DFT results

| formula | space group | system | functional | remark | diffusion barrier in the (010) plane without zero-point correction [eV] | diffusion barrier in the (010) plane with r2SCAN zero-point correction [eV] |
|---|---|---|---|---|---|---|
| TiSi2 | Cmcm | migration of the F interstitial | RPBE on rescaled r2SCAN geometries | not checked against measurements | 0.38 | 0.36 |
| ZrSi2 | Cmcm | migration of the H interstitial | r2SCAN+rVV10 on rescaled r2SCAN geometries | not checked against measurements | 0.34 | 0.30 |